LaSBr in Pmmn, on the lattice of DySBr
functional: PBEsol+D3(BJ)+U
computed lowest direct bandgap: 2.209 eV

ordered AlP0.8As0.2 in I-4, at 1.5 GPa
functional: RS-DDH
computed lowest direct bandgap: 2.608 eV